First-principles data

O vacancy near the amorphous SiO2/β-Ga2O3(-201) interface, distance to interface 1 = 5.7 Å, in a-SiO2, Si coordination number 2 by HSE06 (remark: one site in one model; a metastable level; not converged with the cell's size; this method missed its lab check; includes rebonding) -> vertical level above valence band of β-Ga2O3 (charge +2 to +1) 4.75 eV, relaxation energy after the vertical transition (charge +2 to +1) 1.97 eV, mass-weighted displacement ΔQ between the charge states (+2/+1) 14.3 amu^½ Å